{"compound": "kalsilite (KAlSiO4)", "space_group": "P63", "system": "holes", "method": "r2SCAN + spin-orbit coupling", "maximum S²σ/τ at room temperature [×10¹⁰ W/(m K² s)]": 20, "maximum S²σ/τ at 600 K [×10¹⁰ W/(m K² s)]": 33, "maximum S²σ/τ at 900 K [×10¹⁰ W/(m K² s)]": 37}
{"compound": "BaAl2O(BO3)2", "space_group": "R32", "system": "holes", "method": "HSE06 + spin-orbit coupling", "remark": "The holes are so heavy that they may hop rather than move in bands, which the calculation assumes", "Seebeck coefficient at 900 K and a carrier concentration of 1e+18 cm⁻³ [μV/K]": 863, "Seebeck coefficient at 900 K and a carrier concentration of 1e+19 cm⁻³ [μV/K]": 664, "Seebeck coefficient at 900 K and a carrier concentration of 1e+20 cm⁻³ [μV/K]": 466, "Seebeck coefficient at 900 K and a carrier concentration of 1e+21 cm⁻³ [μV/K]": 267}
{"compound": "tetragonal Ti₃Mn₂Rh", "space_group": "#123", "method": "r2SCAN", "energy span of the magnon dispersion [meV]": 410}
{"compound": "triclinic C₁₂H₁₀Br₂O₃", "space_group": "#2", "method": "r2SCAN+rVV10 shifted to the HSE06 gap", "direct absorption onset at α = 10 μm⁻¹ [eV]": 4.86}
{"compound": "triclinic BaV₈O₂₁", "space_group": "#2", "system": "Cl-for-O substitution, 2i, frac. coords. 0.03 0.82 0.45, growth conditions minimizing the defect's E_form", "method": "r2SCAN with HSE06 band edges", "remark": "further charges may be stable", "formation energy (charge +1, Fermi level at VBM) [eV]": -0.81}
{"compound": "orthorhombic Pd₁₃Cu₃", "space_group": "#38", "method": "r2SCAN + spin-orbit coupling", "magnetocrystalline anisotropy energy per unit volume [MJ/m³]": 0.016, "anisotropy energy E_ani [meV per magnetic atom]": 0.0017}
{"compound": "α-aluminum(III) oxide", "system": "Cl-for-O substitution adjacent to a La-for-Al substitution", "method": "HSE06", "remark": "Cl_O–La_Al(-1) is lower with its parts further apart; the host may rearrange around Cl_O–La_Al(-1)", "metastable ε(0/-) − Ev [eV]": 7.65, "metastable Ec − ε(0/-) [eV]": 0.46}
{"compound": "α-titanium nitride bromide", "system": "Al-for-Ti substitution", "method": "HSE06", "ε(3+/-) − Ev [eV]": 0.52, "Ec − ε(3+/-) [eV]": 1.08}